hexagonal CaPt4Al6 [P-6m2, No. 187], Ge_{Al} (5-fold site), substituted fraction x = 1/18 by r²SCAN+SOC -> DOS within ~0.4 eV of EF 0.341 states/eV per atom